DFT results

Within PBEsol, a (100)-oriented surface of LaSiZn3 [I4mm] (6.2 Å slab) is found to have a calculated bandgap energy of 0.00 eV.
B4Ni [R-3m] was studied in PBEsol, where its calculated bandgap energy equals 0.00 eV.
Within optB88-vdW, Sc2SiZr6 [Immm] is found to have a calculated bandgap energy of 0.00 eV.
Within PBEsol+DMFT, a (001)-oriented surface of Co6Ti5Zn [Immm] (6.2 Å slab) is found to have a calculated bandgap energy of 0.00 eV.
BaLa3 [R-3m] was studied in HISS+SOC, where its calculated bandgap energy equals 0.00 eV.
CrMn2Si [P4/mmm] was studied in HSE06, where its calculated bandgap energy equals 0.00 eV.
A (10-10)-oriented surface of Co2PtTe6 [P-31m] (11.6 Å slab) was studied in PBEsol+DMFT, where its calculated bandgap energy equals 0.00 eV.
AgAuPd10 [P4/mmm] was studied in HSE03, where its calculated bandgap energy equals 0.00 eV.